DFT results

According to HISS, an O vacancy with 2 N in place of 2 O beside it near the interface of amorphous Al2O3 on β-Ga2O3(-201) (1.1 Å into β-Ga₂O₃ from interface 1) (remark: one site in one model; the defect moves or rebonds away from this site; includes a wider rearrangement of the stack; a broken-symmetry spin state; not checked against measurements) has a passivation reaction energy (negative if exothermic) exchanging atoms with N2 molecules and O2 molecules (Fermi level at mid-gap of β-Ga2O3) of 9.28 eV.